Simulation summary

At the PBEsol level, Sn2GeSiO8(100) (space group Imm2) (9.7 Å slab) shows an electron affinity of 6.01 eV.
At the HSE06 level, HgYCsSe3(110) (space group Cmcm) (12.2 Å slab) shows an electron affinity of 2.72 eV.
According to r²SCAN, GaAl2B3N6(10-10) (space group P31m) (8.6 Å slab) has an electron affinity of 2.20 eV.
According to r2SCAN+rVV10, TiMnF6(001) (space group Fm-3m) (7.9 Å slab) has an electron affinity of 5.13 eV.
According to HISS, ZnLiFrPo2(100) (space group I-4m2) (4.6 Å slab) has an electron affinity of 2.91 eV.
According to LDA, AlGa2P2Sb(010) (space group Cm) (4.0 Å slab) has an electron affinity of 3.77 eV.
According to r²SCAN, the (100) surface of Cd5S2Te3 (space group Imm2) (6.6 Å film) has an electron affinity of 3.75 eV.
According to HSE06, the (10-10) surface of Cs3ClBr2 (space group P-3m1) (17.4 Å film) (remark: doubtful: two programs disagree under PBEsol) has an electron affinity of 0.87 eV.
According to HSE06, a sheet of FeMoO4Cl (space group P4/nmm) (1 layer) (remark: not the ground state) has an electron affinity of 6.08 eV.
At the TASK level, a two-dimensional (2D) nanosheet of Pd2Se3 (space group Cmcm) (1 layer thick) shows an electron affinity of 4.09 eV.
According to HSE06, ZnYAsO(11-20) (space group R-3m) (3.9 Å slab) has an electron affinity of 2.83 eV.
At the PBEsol level, a neutral vacant Sn site (Vac_Sn) (6-fold site) in a sheet of Sn2S3 (30-atom supercell) (remark: doubtful) shows an electron affinity of 4.68 eV.
According to PBEsol, a (11-20) film of RbNaTlBi (about 11 Å thick (on the ordered crystal's own axes), with Li for the outermost Na) has an electron affinity of 2.46 eV.
According to BLYP, ReTl2Cl6(111) (space group Fm-3m) (16.9 Å slab) (remark: not the ground state) has an electron affinity of 4.45 eV.
At the HSEsol level, TiMgLi2O4(100) (space group I-4m2) (8.1 Å slab) shows an electron affinity of 2.04 eV.
At the MVS level, Al2InP2As(010) (space group Cm) (8.0 Å slab) shows an electron affinity of 4.06 eV.